Simulation summary

At the rev-vdW-DF2 level, the band of the Si-O stretch of O bonded to Hf and Si (mixed with the Hf-O stretch of O bonded to Hf and Si; one mode per cell) at the reacting site before the step O-HfCl3* + Me2NNH2 → O-HfCl2(NHNMe2)* + HCl (earlier: HfCl4 binds at O-H and loses Cl as HCl) on α-cristobalite SiO2(101) with a single-silanol density of 4.9 nm⁻² (lateral cell size 1.6 nm²) (remark: such values missed their lab check in r2SCAN+rVV10) shows a harmonic wavenumber of 999 cm-1.